Computed values

Calculations on gaseous Mo(CO)5(PMe3)⁻ (doublet, in loosely held pieces, anion of: pentacarbonyl(trimethylphosphine)molybdenum) with ωB97X-D3(BJ) yield a Hirshfeld charge on the Mo atom of 0.14 e and a Hirshfeld spin population on the Mo atom of 0.28.